DFT results

Compound  Space group  Case  Theory  Result
AgCu2PSe4  I-42m  -  PBEsol  Hill-averaged shear modulus GH 20.63 GPa; VRH Young's modulus 56.35 GPa; second-order elastic constant C11 91.91 GPa; second-order elastic constant C12 64.53 GPa; second-order elastic constant C13 60.40 GPa; second-order elastic constant C33 79.14 GPa
Ta2Si  I4/mcm  Mo substituting for Ta, 1 in 16  HSE06  energy of substitution 0.6 eV
Hf2MoPd  P4/mmm  Pb substituting for Mo, 1 in 8  MGGAC  average DOS within approximately ±0.4 eV of the Fermi level 0.649 states/eV per atom
cadmium mercury sulfide CdHg2S3  Cmc2_1  (1 0 0) facet, 12.4 Å thick layer  HSE06  VBM depth below vacuum 5.8 eV